Computed values

| compound | symmetry | theory | remark | net spin moment [μB per atom] |
|---|---|---|---|---|
| Ba3Er2O5Te | P4/mmm | DFT (r2SCAN) | 4f moments left out | 0.0 |
| Li2HgO2 | I4/mmm | r2SCAN+rVV10 | - | 0.0 |
| Pa2N2Te | P-3m1 | r2SCAN+rVV10 | - | 0.0 |
| Ba2YInTe5 | Cmc21 | r2SCAN+rVV10 | - | 0.0 |
| NaCaYCl6 | R3 | r2SCAN+rVV10 | - | 0.0 |
| MgRhSb | F-43m | DFT (r2SCAN) | - | 0.0 |
| GdCoC | P4_2/mmc | DFT (r2SCAN) | - | 0.0 |
| rock-salt YN | Fm-3m | DFT-PBE | - | 0.0 |